formula, symmetry, theory, result
NaYBi2O6, R3, BLYP, formation energy -1.85 eV/atom
Ti2RhPtGa2, P-6m2, DFT (PBEsol), lowest optical phonon at the zone centre (negative if imaginary) 41.67 cm⁻¹